Calculated properties

With r2SCAN meta-GGA, we obtain for Y3Pt4Al4 (space group Immm) an ε1 at 633 nm of -5.6 and an imaginary permittivity ε″ at 633 nm of 16. With r2SCAN meta-GGA, we obtain for Ba2Pd6SiSb (space group R-3m) an ε1 at 633 nm of 4.1 and an imaginary permittivity ε″ at 633 nm of 14. With r2SCAN meta-GGA, we obtain for Au2Bi (space group I4/mmm) an ε1 at 633 nm of -20 and an imaginary permittivity ε″ at 633 nm of 43. With r2SCAN meta-GGA, we obtain for ordered Ba0.5Sr0.5Ge (space group Pmc21) an ε1 at 633 nm of 13 and an imaginary permittivity ε″ at 633 nm of 14. Calculations on LaAsSe (space group Cmce) with r2SCAN+rVV10 yield an ε1 at 633 nm of 8.4 and an imaginary permittivity ε″ at 633 nm of 5.7. Calculations on Rh2InSn2 (space group Pmmn) with r2SCAN meta-GGA yield an ε1 at 633 nm of 0.66 and an imaginary permittivity ε″ at 633 nm of 16. Calculations on Mn3Rh4Sb (space group I4/mmm) with r2SCAN meta-GGA yield an ε1 at 633 nm of 3.2 and an imaginary permittivity ε″ at 633 nm of 20. With r2SCAN meta-GGA, we obtain for Ce2EuS2F4 (space group I4/mmm) an ε1 at 633 nm of 4.6 and an imaginary permittivity ε″ at 633 nm of 0.21. Calculations on Ca2Zn15Ga2 (space group R-3m) with r2SCAN meta-GGA yield an ε1 at 633 nm of -10 and an imaginary permittivity ε″ at 633 nm of 39. Calculations on Hf4Rh12P (space group Im-3m) with r2SCAN meta-GGA yield an ε1 at 633 nm of 13 and an imaginary permittivity ε″ at 633 nm of 20. With r2SCAN meta-GGA, we obtain for ordered Hf0.25Zr0.75Sb (space group R3) an ε1 at 633 nm of 7.3 and an imaginary permittivity ε″ at 633 nm of 18. With r2SCAN meta-GGA, we obtain for BaAg2InGe (space group Imm2) an ε1 at 633 nm of 5.2 and an imaginary permittivity ε″ at 633 nm of 17. With r2SCAN+U, we obtain for Ba2NiO4 (space group I4/mmm) an ε1 at 633 nm of 2.7 and an imaginary permittivity ε″ at 633 nm of 4.1. With r2SCAN meta-GGA, we obtain for LiPa2Pt3 (space group C2/m) an ε1 at 633 nm of 2.5 and an imaginary permittivity ε″ at 633 nm of 21. Calculations on AgSbTe2 (space group P4/mmm) with r2SCAN+rVV10 yield an ε1 at 633 nm of -21 and an imaginary permittivity ε″ at 633 nm of 9.6. With r2SCAN meta-GGA, we obtain for SrMgPtZn2 (space group Imm2) an ε1 at 633 nm of -13 and an imaginary permittivity ε″ at 633 nm of 11. Calculations on La6RhPd5 (space group Immm) with r2SCAN meta-GGA yield an ε1 at 633 nm of 4.4 and an imaginary permittivity ε″ at 633 nm of 20. With r2SCAN meta-GGA, we obtain for TaCoNi4 (space group F-43m) an ε1 at 633 nm of -6.2 and an imaginary permittivity ε″ at 633 nm of 22. Calculations on Sr2Pd5In4 (space group Fmmm) with r2SCAN meta-GGA yield an ε1 at 633 nm of -7.2 and an imaginary permittivity ε″ at 633 nm of 12. With r2SCAN meta-GGA, we obtain for NpSn3 (space group Pm-3m) an ε1 at 633 nm of -14 and an imaginary permittivity ε″ at 633 nm of 25. With r2SCAN meta-GGA, we obtain for Mg3In13 (space group P4/mmm) an ε1 at 633 nm of -43 and an imaginary permittivity ε″ at 633 nm of 13. Calculations on Y2Ru3Ga (space group R-3m) with r2SCAN meta-GGA yield an ε1 at 633 nm of -7.5 and an imaginary permittivity ε″ at 633 nm of 22. Calculations on TiAuGa2 (space group Cmcm) with r2SCAN meta-GGA yield an ε1 at 633 nm of 2.2 and an imaginary permittivity ε″ at 633 nm of 28. With r2SCAN meta-GGA, we obtain for MgTi6S12 (space group C2/m) an ε1 at 633 nm of 6.8 and an imaginary permittivity ε″ at 633 nm of 11. With r2SCAN meta-GGA, we obtain for La2Ni3Zn5 (space group P-4m2) an ε1 at 633 nm of -10 and an imaginary permittivity ε″ at 633 nm of 19. With r2SCAN meta-GGA, we obtain for Sr3YSn12 (space group P4/mmm) an ε1 at 633 nm of -28 and an imaginary permittivity ε″ at 633 nm of 20. Calculations on Nb2Au (space group P4/nmm) with r2SCAN meta-GGA yield an ε1 at 633 nm of 0.11 and an imaginary permittivity ε″ at 633 nm of 31. Calculations on VFe4Ga (space group Cmmm) with r2SCAN meta-GGA yield an ε1 at 633 nm of 4.9 and an imaginary permittivity ε″ at 633 nm of 25. With r2SCAN meta-GGA, we obtain for Nb2Rh4Zn3 (space group C2/m) an ε1 at 633 nm of 6.0 and an imaginary permittivity ε″ at 633 nm of 29. With r2SCAN meta-GGA, we obtain for SrCaPt2Zn (space group Imm2) an ε1 at 633 nm of -0.72 and an imaginary permittivity ε″ at 633 nm of 9.7. With r2SCAN meta-GGA, we obtain for Ni3Pd3Ge2Si (space group P-62m) an ε1 at 633 nm of -0.46 and an imaginary permittivity ε″ at 633 nm of 19. With r2SCAN meta-GGA, we obtain for SmPdSi (space group Pnma) an ε1 at 633 nm of 1.2 and an imaginary permittivity ε″ at 633 nm of 13.